Computed values

## La2Fe2P2N(1 1 0) slab (space group C2/m, no. 12), 6.9 Å thick
DFT-HSE06 results
remark: doubtful: it includes the strain energy of another functional's geometry
E_surf: 1.18 J/m²

## SnGe2SiS8 (space group P-4, no. 81)
DFT-r2SCAN results
atomic volume: 24.7 Å^3/atom

## PbCl2F (space group I4/mmm, no. 139)
GLLB-SC results
effective mass of electrons: 0.33 m_e

## BaAu2InSn(1 0 0) slab (space group I-4m2, no. 119), 6.9 Å thick
TM results
remark: doubtful
near-Fermi-level density of states (DOS, window half-width ≈ 0.2 eV): 0.637 states/eV per atom